The initial uptake of MoO2Cl2 with no inhibitor on non-crystalline MoO3 bearing 4.1 surface OH per nm² as a stand-in for the native oxide of Mo metal in comparison with non-crystalline HfO2 bearing 6.7 surface OH per nm² (P_prec = 10 Pa) was studied in transition-state theory on ωB97M-V//r²SCAN+rVV10 (no better than guessing on published processes) (remark: r2SCAN+rVV10 missed its lab check on sticking probabilities; first steps on ideal surfaces, not a film's selectivity; one patch of a glass that a learned potential made; the limits are for a further step that takes 1 s or no time; this approach missed its lab check on selectivity; uptake on oxidised Mo is rough), where its lower limit of log10(uptake rate on oxidized Mo / uptake rate on HfO2) at 250 °C equals -8.6, its lower limit of log10(uptake rate on oxidized Mo / uptake rate on HfO2) at 400 °C equals -7.6, its lower limit of log10(uptake rate on oxidized Mo / uptake rate on HfO2) at 550 °C equals -6.9, its log10(rox-Mo/r_HfO2) upper bound (250 °C) equals -2.7, its log10(rox-Mo/r_HfO2) upper bound (400 °C) equals -3.1 and its log10(rox-Mo/r_HfO2) upper bound (550 °C) equals -3.2.